compound; symmetry; case; functional; remark; highest phonon wavenumber at q = 0 (without LO–TO splitting) [cm-1]
AgBr3Pb; Pm; -1.2% biaxial strain in the (001) plane; DFT (PBEsol); without LO-TO splitting; 159
gamma′-Co4N; -; +0.8% biaxial strain in the (001) plane; DFT (PBEsol); without LO-TO splitting; 680
Ag3Pt; Pm-3m; +2% uniaxial strain along [001], other dimensions held; DFT (PBEsol); without LO-TO splitting; 180
MgPt; P4/mmm; -; HSE06 hybrid DFT; without LO-TO splitting; 269